| crystal | case | functional | remark | solution energy E_sol referenced to C-type Gd2O3 and monoclinic ZrO2 [eV per Gd] | vacuum-level offset of the doped film minus that of the undoped film (dopant-side face relative to the opposite face) [eV] |
|---|---|---|---|---|---|
| unsupported 6-cation-layer ZrO2 (-111) slab cleaved from the monoclinic P21/c phase | Gd-doped in the first subsurface cation layer, 2 Gd on Zr sites and 1 oxygen vacancy per 44 Å², unpassivated | LDA on r2SCAN+rVV10 geometries | not checked against measurements; includes a move of the O vacancy to the surface | -0.025 | -0.32 |